| Formula | Symmetry | Case | Theory | Remark | Result |
|---|---|---|---|---|---|
| Co2Cu5Ni5 | C2/m | - | PBEsol+DMFT | - | largest local d moment surviving at long times in the paramagnet 1.296 μ_B; max. d-shell μ_inst 1.736 μ_B; m*/m_band 2.977 |
| monoclinic HfPd₂CoSi₄ | Pm, no. 6 | - | PET-OMat-S (machine-learned potential) | doubtful: it relaxed to a cell whose proportions differ from the given one's by over 8% | arithmetic mean of the Voigt and Reuss shear moduli 40.71 GPa; Hill-averaged Young's modulus 111.1 GPa; polycrystalline Poisson's ratio ν (Hill average) 0.364; longitudinal wave velocity of the polycrystalline aggregate 4.934 km/s; aggregate shear-wave velocity V_S 2.279 km/s; elastic Debye temperature θ_D 310.6 K |
| triclinic In₂GaBNP₃ | P1, no. 1 | -1% biaxial strain in the (010) plane | evGW@r2SCAN | - | computed direct gap E_g,dir 0.676 eV |
| tetragonal Fe₂NiPt | P4/mmm, no. 123 | - | EAM (force field) | - | frequency of the lowest Γ-point optical mode (negative values denote imaginary frequencies) 140.0 cm⁻¹ |